Computed values

The reaction O-[C3H9Si]* + MoCl5 → O-MoCl4* + [C3H9Si]Cl at a full inhibitor layer of (dimethylamino)trimethylsilane (bound by SiMe3(NMe2) + H* → SiC3H9* + C2H7N; 2.7 per nm²) on amorphous WO3 slab with a surface OH density of 4.1 per nm², modeling the native oxide on tungsten (1.46 nm² supercell) was studied in r2SCAN+rVV10 (remark: not checked against measurements; a surface atom is drawn up, over an unknown barrier; an unconfirmed saddle; one patch of a glass that a learned potential made), where its transition-state energy (relative to the separated reactants) equals 1.86 eV and its activation barrier (from the adsorbed state) equals 2.34 eV. Interstitial Fe in β-Ga2O3 [C2/m] (in the lowest form on its migration path) was studied in HSE06 (remark: a rival form or path lies close; not checked against measurements), where its relaxation volume (charge +3, Fermi level at the valence band top) equals 16.9 Å³ and its relaxation volume (charge +3, Fermi level at the conduction band bottom) equals 39.2 Å³. A C atom (bonded to 3 H and C; one of 3 alike) of intact adsorbed AlEt3 on bare NiAl(110) (coverage 1.08 per nm²) was studied in r2SCAN ΔSCF on r2SCAN+rVV10 geometries (remark: its lab check passed, but had no case like this; the hole is probably overscreened in this small cell; a charge-transfer final state, so the main line may lie higher), where its core-level C 1s binding energy (from the Fermi level, calibrated to one measured line) equals 284.39 eV. Within PBEsol, perovskite (SrTiO3)_8 containing 1 substitutional Mg at Sr positions (stress-free, space group Amm2, pseudocubic axes a ≤ b ≤ c) (remark: not checked against measurements) is found to have a lattice constant a of 3.839 Å, a lattice constant b of 3.918 Å, a lattice constant c of 3.918 Å, a volume per formula unit of 58.93 Å³, a mean bond angle at the anions that join octahedra of 165.3 degrees and a largest deviation of a cell angle from 90° of 0.8 degrees.